DFT results

Task: estimate the r²SCAN result for CaZnNI (Cmcm).
Answer: ρ 4.25 g/cm³, E_compound − E_competing phases 19 meV/atom and cohesive energy per atom 3.42 eV per atom